Crystal & Symmetry & Theory & Enthalpy of formation [eV atom⁻¹] & experiment \\
\hline
Li2InGeO3N & Pmn21 & HSE06 hybrid DFT & -1.44 & - \\
trigonal Pb(CN)I & P3m1 & optB86b-vdW & 0.19 & - \\
monoclinic BaYAlTiO$_6$ & Pc & r2SCAN meta-GGA & -3.44 & - \\
orthorhombic hafnium tungstate & Cmmm & r2SCAN+rVV10 & -2.44 & - \\
tetragonal PbAl$_2$Te$_4$ & I422 & r2SCAN meta-GGA & -0.51 & - \\
Ag2MgSnSe4 & Pc & r2SCAN meta-GGA & -0.59 & - \\
orthorhombic AcVO$_4$ & Pnma & r2SCAN meta-GGA & -3.28 & - \\
rhombohedral CaY$_3$C$_6$ & R3c & r2SCAN meta-GGA & -0.31 & - \\
monoclinic Bi$_2$Ge$_3$Se$_6$ & Cm & r2SCAN+D4 & -0.29 & - \\
hexagonal zirconium(II) bromide & P6$_3$/mmc & r2SCAN meta-GGA & -1.50 & ZrBr2 (phase not stated): formation enthalpy = -96.7 kcal/mol (298 K) \\
cubic Sc$_7$Se$_8$ & Fm$\bar{3}$m & r2SCAN meta-GGA & -1.91 & - \\
orthorhombic NiZn$_2$ & Cmcm & r2SCAN meta-GGA & -0.19 & - \\
rhombohedral GeSb$_2$Te & R$\bar{3}$m & r2SCAN meta-GGA & -0.02 & - \\
monoclinic Cs$_2$Zn$_3$SiTe$_6$ & C2/c & r2SCAN+rVV10 & -0.69 & - \\
monoclinic Zn$_{10}$Ni$_3$O$_{16}$ & C2/m & r2SCAN meta-GGA & -1.36 & - \\
rhombohedral niobium monoselenide & R$\bar{3}$m & r2SCAN meta-GGA & -0.36 & - \\
hexagonal titanium digermanide & P6$_2$22 & r2SCAN meta-GGA & -0.38 & - \\
ScTa3O6 & R-3 & r2SCAN meta-GGA & -2.90 & - \\
orthorhombic MnNiAs & Pnma & r2SCAN meta-GGA & -0.40 & - \\
monoclinic Au$_4$CdP$_{12}$ & P2$_1$/c & r2SCAN meta-GGA & -0.08 & - \\
TaNb2Bi & P42/mmc & r2SCAN+rVV10 & 0.01 & - \\
tetragonal Hg$_2$ZnTe$_3$ & I$\bar{4}$m2 & r2SCAN meta-GGA & -0.31 & - \\
cubic K$_2$TiTeO$_6$ & Fm$\bar{3}$m & r2SCAN meta-GGA & -2.09 & - \\
orthorhombic NiHf$_6$N$_4$ & Cmcm & r2SCAN meta-GGA & -1.53 & - \\